crystal & symmetry & system & method & κ$_{lat}$ (a axis) [W m⁻¹ K⁻¹] & b-axis lattice thermal conductivity [W m⁻¹ K⁻¹] & κ$_{L}$ along c [W m⁻¹ K⁻¹] \\
\hline
InSbSe4 & P2/m & at 600 K & r²SCAN+rVV10 & 0.52 & 3.2 & 2.8 \\
zircon-type EuCrO$_{4}$ & - & T = 600 K & DFT (r2SCAN) & 2.8 & 2.8 & 3.5 \\